Computed values

Q: What does r2SCAN give for the (120) facet of orthorhombic Ag₂MgGeS₄ [Pmn2₁, orthorhombic] (terminated by AgS over Mg, S and S)?
A: The outward shift δz of outer S atoms with respect to mid-slab is 0.08 Å and the outward shift δz of outer Ag atoms with respect to mid-slab is -0.42 Å.

Q: What does r2SCAN give for the (100) facet of tetragonal AlCrTaO₆ [P4₂nm, tetragonal] (terminated by 3 O over AlCrTa)?
A: The surface formation energy is 1.17 J m⁻².

Q: What does r²SCAN+rVV10 with HSE06 band edges give for V(O) in triclinic C₂₀H₁₄O₂ [P1̄, triclinic]?
A: The ZPL of the conduction-band-to-defect transition (initial charge state +1) is 2.39 eV, the Franck-Condon shift d_FC for capture of an electron by a center of charge +1 is 0.15 eV, the mean phonon energy E_ph for capture of an electron by the +1 charge state is 86 meV, the classical energy barrier to non-radiative electron capture by the defect in charge state +1 is 8.04 eV, the photoluminescence peak energy for radiative recombination of a conduction-band electron with the defect in charge state +1 is 2.23 eV and the photoluminescence linewidth at 300 K for recombination of a conduction-band electron with the defect in charge state +1 is 0.28 eV.

Q: What does HSE06 give for a nearest-neighbor Ta(Hf)–Sc(Hf) pair in monoclinic hafnium oxide [P2₁/c, monoclinic] (remark: the host may rearrange around Sc_Hf(+1))?
A: The binding energy (Fermi level at the host's own trapped hole's level, positive = bound) is -0.07 eV.